Simulation summary

crystal & symmetry & method & result \\
\hline
Nb$_{2}$F$_{13}$ & P$\bar{1}$ & r2SCAN+rVV10 & V$_{zz}$ at the Nb nucleus 12.3 ×10²¹ V/m²; EFG asymmetry parameter η at the Nb site 0.86; absolute value of the nuclear quadrupole coupling constant of niobium 94.8 MHz; highest NQR transition frequency for Nb 14.8 MHz \\
RhNb$_{14}$Ta & Cmmm & DFT-r2SCAN & V$_{zz}$ at the Ta nucleus 19.2 ×10²¹ V/m²; EFG asymmetry parameter η at the Ta site 0.43; absolute value of the nuclear quadrupole coupling constant of tantalum 1472 MHz; highest NQR transition frequency for Ta 309 MHz; V$_{zz}$ at the Rh nucleus 2.28 ×10²¹ V/m²; EFG asymmetry parameter η at the Rh site 0.05 \\
WNiCaSrO$_{6}$ & Pc & r2SCAN+U & V$_{zz}$ at the W nucleus -2.35 ×10²¹ V/m²; EFG asymmetry parameter η at the W site 0.79 \\
Y8P3Te4Se & R-3m & r2SCAN+rVV10 & V$_{zz}$ at the P nucleus -0.24 ×10²¹ V/m²; EFG asymmetry parameter η at the P site 0.34; V$_{zz}$ at the Se nucleus -0.45 ×10²¹ V/m²; EFG asymmetry parameter η at the Se site 0.00 \\